First-principles data

* slab model of the tetragonal Hf₀.₅Zr₀.₅O₂ (112) surface (P42/nmc, free-standing, 8 cation layers), indices defined for lattice constants 3.6, 3.6, 5.2 Å, hafnium and zirconium occupying alternate planes, nothing adsorbed: r2SCAN on r2SCAN+rVV10 geometries (remark: not checked against measurements; the film left that phase as it relaxed, and what it became depends on the search) surface excess energy per unit area relative to the parent crystal, averaged over both sides 1.525 J m⁻², E_rel (reference: bulk monoclinic P21/c) 550.3 meV per cation, absolute vacuum-level difference between the two surfaces 0.00 eV
* unsupported (101) nanosheet comprising 8 cationic layers of orthorhombic Pca21-HfO₂, P ∥ c, 1 NH₃(ads) per face, 36 Å² cell: LDA on r2SCAN+rVV10 geometries (remark: not checked against measurements; includes the effect of the field from its faces' net charge; it may have no barrier to the lower form; only metastable) slab energy in excess of the bulk crystal and free NH₃ at 0 K, divided by the total area of both surfaces 1.328 J m⁻², energy with respect to the bulk monoclinic (P21/c) phase and isolated NH₃ at 0 K 425.6 meV per cation, adsorption energy per NH₃ relative to the bare film (negative if favorable) -1.995 eV
* a free-standing (101) film of 3 cation layers cut from non-polar orthorhombic (Pbcn) ZrO2, indexed on a 5.0 × 5.6 × 5.2 Å cell, bare: r2SCAN on r2SCAN+rVV10 geometries (remark: not checked against measurements; the Pbcn crystal isn't quite a minimum; the film left that phase as it relaxed, and what it became depends on the search) surface excess energy per unit area relative to the parent crystal, averaged over both sides 1.236 J m⁻², E_rel (reference: bulk monoclinic P21/c) 1168.9 meV per cation, absolute vacuum-level difference between the two surfaces 0.07 eV